Calculated properties

AlB₃P₂As₂ [P3m1, trigonal] was studied in DFT (r2SCAN) (remark: without LO-TO splitting), where its highest phonon wavenumber at q = 0 (without LO–TO splitting) equals 744 cm^-1.

Cs2ThBr6 [P-3m1] was studied in HSE06+BSE (remark: doubtful), where its exciton binding energy (lowest direct state) equals 1.569 eV, its E_X (lowest bright state) equals 4.051 eV and its index of refraction n at a wavelength of 589 nm accounting for electron-hole attraction equals 1.951.

MgAl₂TiO₆ [R3, rhombohedral] (-3.6% uniaxial strain along [0001], other dimensions held) was studied in rigid-ion Morse (force field), where its strain energy equals 14.97 meV per atom and its uniaxial stress (tension positive) equals -14.52 GPa.

SrCaB4C4 [I422] was studied in PET-MAD-S 1.6 (machine-learned potential), where its directionally averaged lattice thermal conductivity κ_L at 300 K equals 19.12 W/(m·K), its in-plane (⊥ c) lattice thermal conductivity at 300 K equals 24.50 W/(m·K), its lattice thermal conductivity κ_L along c at 300 K equals 8.357 W/(m·K) and its average lattice thermal conductivity of the isotopically pure crystal at 300 K equals 21.17 W/(m·K).

Within DFT (r2SCAN), MoVW₂ [F-43m, cubic] is found to have a density of states within about 0.2 eV of the Fermi energy of 0.430 states/eV per atom, an average Fermi velocity of 7.340 10⁵ m/s, a direction-averaged Drude plasma frequency of 7.143 eV and a ⟨ρλ⟩ (orientational average) of 8.457 10⁻¹⁶ Ω m².

Sr₂LuPO₆ [Fm-3m, cubic] (started as C2/m) was studied in DFT (r2SCAN), where its energy relative to the Fm-3m phase equals 0.00 meV per atom.

BaLuO₆Br [P312, trigonal] was studied in DFT (LDA), where its calculated bandgap equals 0.98 eV.

Within GW (G0W0 from HSE06), Ga2AlP2As [Imm2] is found to have a calculated minimum direct energy gap of 2.634 eV.